Within PET-OMAD-S (machine-learned potential), Ti$_{2}$NbAl$_{5}$ [P4/mmm, no. 123] (remark: without LO-TO splitting) is found to have a maximum zone-center phonon frequency (no LO-TO splitting) of 327 cm^-1.
Zr$_{2}$CN [P4/mmm, no. 123] was studied in GGA-PBEsol (remark: without LO-TO splitting), where its maximum zone-center phonon frequency (no LO-TO splitting) equals 522 cm^-1.
Within r²SCAN, Hf$_{2}$ZrTiN$_{4}$ [I-4m2, no. 119] (remark: without LO-TO splitting) is found to have a maximum zone-center phonon frequency (no LO-TO splitting) of 550 cm^-1.
NiRu [P4/mmm] was studied in r²SCAN (remark: without LO-TO splitting), where its maximum zone-center phonon frequency (no LO-TO splitting) equals 236 cm^-1.